Calculations on monoclinic C₁₂H₁₆HgN₂S₈ [#12] with CAM-B3LYP+SOC yield a calculated Eg (direct) of 5.143 eV.
Calculations on Sb2GaP2As [I4mm] with LDA yield a formation energy per atom of 0.07 eV/atom.
Calculations on spinel CuCr₂Te₄ (up-up-down-down spin configuration) with LDA yield a maximum spin magnetic moment on a single atom of 2.582 μ_B and a magnetic energy difference ΔE vs. the FM-start calculation of 82.86 meV per Cr atom. In the lab, CuCr2Te4 (spinel, Fd-3m) shows an ordered moment of 1.982 μB (for Cr, 298 K, B site).
With PBEsol+DMFT, we obtain for tetragonal FePd₄Ni₄ [#139] a largest persistent d-electron local moment in the paramagnet of 2.917 μ_B and a largest instantaneous d-shell magnetic moment of 3.037 μ_B.